DFT results

GGA-PBEsol predicts that B20 PtGa has an electronic DOS in a window of about ±0.2 eV centered on the Fermi energy of 0.233 states/eV per atom. PET-OMat-S (machine-learned potential) gives the (11-20) facet of trigonal Au3AgIn (No. 156) (d_slab = 9.2 Å) an E_surf of 0.60 J/m^2.